gold tin antimonide (AuSnSb) (#216) was studied in RPA@r2SCAN, where its E_f equals 0.05 eV/atom. the Pd-In compound PdIn2 (#140) was studied in DFT-HSE06, where its incompressibility equals 82 GPa. kesterite Ag2ZnSiS4 ((001) in-plane biaxial strain of -1.5%) was studied in DFT-HSE06, where its atomic volume equals 20.8 Å³/atom. the Pt-Ga compound Pt5Ga3 (#55) (uniaxially strained by -3% along [001], zero transverse strain) was studied in DFT-r2SCAN (remark: doubtful), where its elastic strain energy equals 13.05 meV atom⁻¹.